Computed values

HSE06 on r²SCAN geometries run on a-InGaZnO₄ (low density, 5.53 g/cc), Zn atom (neighbours O at 1.94, 1.98, 2.00, 2.20 and 2.27 Å; H at 1.79 Å; nearest metal Ga at 2.88 Å; 1.79 Å from the defect) at interstitial H (charge 0; as H on metal; nearest metals Zn at 1.8 Å, Zn at 1.8 Å, Zn at 2.8 Å, Ga at 3.1 Å and Ga at 3.1 Å) (remark: a learned potential made the glass; the structure isn't a minimum in HSE06; this form is never the stable one in HSE06) finished: integrated s spin density within the atom's PAW sphere = -0.014 electrons, α minus β p-electron population in the atom's PAW sphere = -0.009 electrons, local d spin magnetization in the PAW sphere = 0.080 electrons
LAK on r²SCAN geometries run on amorphous Ga-Zn oxide (Ga:Zn = 2:1), O atom (neighbours Ga at 1.86 Å (which has 4 O), Ga at 1.89 Å (4 O), Ga at 2.20 Å (4 O); 1.62 Å from the defect) at an O vacancy (charge +1; the missing O was bonded to 3 Ga; nearest metals Ga at 1.6 Å, Ga at 1.9 Å, Ga at 2.1 Å, Zn at 3.2 Å and Ga at 3.2 Å) (remark: a learned potential made the glass; this form is never the stable one in HSE06) finished: integrated s spin density within the atom's PAW sphere = 0.013 electrons, α minus β p-electron population in the atom's PAW sphere = 0.082 electrons